DFT results

Q: What does PBEsol on HSE06 geometries give for the Nb–Sn complex (Nb<sub>Hf</sub>–Sn<sub>Hf</sub>) in monoclinic hafnium oxide (P2<sub>1</sub>/c) (charge -2, spin 1/2, about C1 symmetry, nucleus: Hf with 7 O at 2.05 to 2.23 Å, 3.39 Å from the atom with the most spin) (remark: hardly checked against measurements for such a metal; the isotropic part lacks core polarization)?
A: The Hf-177 isotropic HFCC is 19.4 MHz and the axial part (A∥ − A<sub>iso</sub>)/2 of the ¹⁷⁷Hf hyperfine tensor is 0.37 MHz.